First-principles data

Crystal; Space group; System; Functional; Remark; Result
CuAl7; P2/m; Ga substituting for Al (site 2 of 5), 1 in 28; r2SCAN+rVV10; -; density of states within about 0.4 eV of the Fermi level 0.359 states/eV per atom
Sc2AlN3; P-3m1; -; PET-OMat-S (machine-learned potential); -; energy of formation -1.67 eV per atom
RuCuAl2; P4/mmm; Cd incorporated on the Al sublattice (CdAl), substitution level 1/16; PBEsol; -; substitution energy 1.73 eV
Si2CGe; P3m1; neutral vacant Si site (VSi) (site 3 of 6), 36-site supercell; AM05; -; density of states within about 0.4 eV of the Fermi level 0.205 states/eV per atom
ScBC; P6_3/mmc; neutral C interstitial (C_i), 24-site supercell; r2SCAN; -; density of states within about 0.4 eV of the Fermi level 0.191 states/eV per atom
ordered Li4Si0.5Ge0.5O4; Amm2; -; PBEsol; doubtful; hole mass (harmonic mean over directions) 2.853 m_e
Cd5MgS5Se; P31m; (10-10) surface, 6.2 Å film; r2SCAN; -; electron affinity 3.73 eV
Al5P2As3; Cm; neutral Al vacancy (site 2 of 5), 30-atom cell; PBE; -; "net spin moment of the cell 0.995 μB; largest spin moment on one atom 0.140 μB"
RuIrNiCu; Pmm2; -; PBE; without LO-TO splitting; top optical phonon 239 cm⁻¹
BaZrFe4P4; C2/m; (010) surface, 7.7 Å film; PBEsol; doubtful; work function 3.54 eV
TiVO4 (010) surface; Cmmm; slab thickness = 6.5 Å; SevenNet-0 (machine-learned potential); -; surface energy 0.32 J/m²
ordered TaW1.5Mo0.5 (010) surface; Cmm2; slab thickness = 9.1 Å; PET-OMat-S (machine-learned potential); -; surface energy 2.83 J/m²